DFT results

| compound | space group | case | method | theoretical surface gap [eV] |
|---|---|---|---|---|
| Ca5CuO6 | C2/m, monoclinic | (10-1) surface plane, top layer O, then Ca5CuO4 | r²SCAN | 0.48 |
| Sr3Mg2Cu2Sb4 | P-3m1, trigonal | (10-11) surface plane, top layer Cu, then Sb, Sr, Mg and Sb | r2SCAN+rVV10 | 0.46 |
| BiAsS3 | Pnma, orthorhombic | (100) surface plane, top layer S, then As (out of AsS), S, S (out of AsS) and 2 Bi | r2SCAN+rVV10 | 1.01 |
| type-II clathrate germanium | - | (100) surface plane, top layer 2 Ge, then 4 Ge | r²SCAN | 0.00 |